Simulation summary

When an unsupported 6-cation-layer ZrO2 (001) slab cleaved from the monoclinic P21/c phase (2×1 cell, bare, doped with 1 Y for Zr and 1 interstitial H per 54 Å² cell, dopants in the second cation layer) is calculated with r²SCAN+rVV10 (remark: this method missed its lab check), the energy change on moving Y from the middle of the film to this layer (negative if favorable) is -0.661 eV per Y.